Computed values

When NaRbSeO4 in I-4, No. 82 is calculated with SevenNet-0 (machine-learned potential), the enthalpy of formation is -1.39 eV per atom.
When RbNaZnO2 in C2/c is calculated with DFT-PBEsol, the εs is 12.4.